Computed values

Within r2SCAN meta-GGA, Sb substituting for Pd in K2PdS2 (space group Immm) (1 in 7) is found to have a net μ_spin per cell of 1 Bohr magnetons and a max. atomic spin moment m_s of 0.236 Bohr magnetons.

Within GGA-PBEsol, the point defect Va_{Ba}^× (11-fold site) in YBa2B2O6Cl (space group P2_1/m) (48-atom cell) is found to have a net μ_spin per cell of 2 Bohr magnetons and a max. atomic spin moment m_s of 0.172 Bohr magnetons.

Within mBEEF, Sn substituting for Bi in K4Na2AsBi (space group P-6m2) (1 in 4) (remark: doubtful) is found to have a net μ_spin per cell of 1 Bohr magnetons.

The point defect H_{i}^× in ScLiAs2O7 (space group C2) (33-atom cell) was studied in GGA-PBEsol, where its net μ_spin per cell equals 1 Bohr magnetons and its max. atomic spin moment m_s equals 0.142 Bohr magnetons.

The point defect Ga_{Sn} in SnAgMn2Se4 (space group I-42m) (1 in 4) was studied in HSE06 hybrid DFT, where its net μ_spin per cell equals 0.919 Bohr magnetons and its max. atomic spin moment m_s equals 4.353 Bohr magnetons.

Within rVV10, the point defect Va_{Cl}^× in CoCNO2H5Cl2 (space group C2/c) (48-atom cell) (remark: doubtful: the cell isn't fully relaxed) is found to have a net μ_spin per cell of 11 Bohr magnetons and a max. atomic spin moment m_s of 2.416 Bohr magnetons.

Within optB86b-vdW, the point defect In_{Sr} in SrSiO3 (space group Pm-3m) (1 in 8) is found to have a net μ_spin per cell of 0.998 Bohr magnetons and a max. atomic spin moment m_s of 0.516 Bohr magnetons.

The point defect H_{i}^× in CoLiSO4F (space group P-1) (32-atom cell) was studied in GGA-PBEsol, where its net μ_spin per cell equals 11 Bohr magnetons and its max. atomic spin moment m_s equals 2.434 Bohr magnetons.

Within r2SCAN meta-GGA, V substituting for Sn in SnSiO4 (space group Cmmm) (1 in 4) is found to have a net μ_spin per cell of 1 Bohr magnetons and a max. atomic spin moment m_s of 0.886 Bohr magnetons.

Within revTPSS, the point defect Al_{Sb}^× in AlInAsSb (space group P3m1) (36-atom cell) (remark: doubtful) is found to have a net μ_spin per cell of 0.250 Bohr magnetons and a max. atomic spin moment m_s of 0.019 Bohr magnetons.

A neutral H interstitial in KTlCl2 (space group R-3m) (28-atom cell) was studied in r2SCAN meta-GGA, where its net μ_spin per cell equals 1 Bohr magnetons.

Within r2SCAN meta-GGA, the point defect Pb_{Rh} in RhYF6 (space group R-3) (1 in 4) is found to have a net μ_spin per cell of 1 Bohr magnetons and a max. atomic spin moment m_s of 0.256 Bohr magnetons.

Within GGA-PBEsol, the point defect P_{O} (site 2 of 2) in fergusonite NbLaO4 (space group C2/c) (1 in 16) is found to have a net μ_spin per cell of 1 Bohr magnetons and a max. atomic spin moment m_s of 0.365 Bohr magnetons.

The point defect P_{S} (next to 3 Cd and 1 Hg) in Zn2Hg2Cd3S7 (space group R3m) (3.57% P) was studied in optB88-vdW+U (remark: doubtful: the moment doesn't fit the electron count, so bands are partly filled on this k-mesh), where its net μ_spin per cell equals 0.557 Bohr magnetons and its max. atomic spin moment m_s equals 0.102 Bohr magnetons.

The point defect Va_{H}^× (10-fold site) in a sheet of LuH2Br (32-atom cell) was studied in HSE12 (remark: doubtful), where its net μ_spin per cell equals 0.500 Bohr magnetons and its max. atomic spin moment m_s equals 0.023 Bohr magnetons.

Cl substituting for O (next to 4 Gd) in Gd2Sn2O7 (space group Fd-3m) (1 in 28) was studied in r2SCAN meta-GGA (remark: doubtful), where its net μ_spin per cell equals 55.78 Bohr magnetons and its max. atomic spin moment m_s equals 6.900 Bohr magnetons.